HSE06 gives Cd2AsBr in Pmc21 a calculated band gap of 1.71 eV. r2SCAN gives the silver mercury vanadium oxide Ag$_3$HgVO$_4$ in P1, no. 1 a calculated band gap of 1.56 eV. HSE06 gives Li$_3$LuAt$_6$ in C2, no. 5 a calculated band gap of 3.50 eV. r2SCAN predicts that the barium zinc arsenide Ba$_2$ZnAs$_2$ in Ibam, no. 72 has a calculated band gap of 0.95 eV.